First-principles data

According to GGA-PBEsol, trigonal NaLi2AcP2 in P-3m1 (-4.5% equibiaxial strain in (0001)) has an energy relative to the unstrained cell of 33.72 meV/atom and a mean in-plane stress, positive in tension of -6.433 GPa.
According to GGA-PBEsol, rhombohedral CdAl4As4S in R3m (+0.5% equibiaxial strain in (10-10)) has an energy relative to the unstrained cell of 0.476 meV/atom and a mean in-plane stress, positive in tension of 0.657 GPa.